Computed values

## cubic tantalum nitride (TaN) [Fm$\bar{3}$m], free-standing 0.42 nm diameter [110] nanowire, periodic Ta$_2$N$_2$ cell of 4 atoms, competing spin-polarized solution, site moments reaching 0.23 μ_B and adding up to 0.47 μ_B per cell
PBEsol on rescaled r2SCAN geometries results
remark: not checked against measurements; another spin state competes
area-normalized axial ballistic conductance of the wire at room temperature: 1.82 ×10¹⁵ S/m²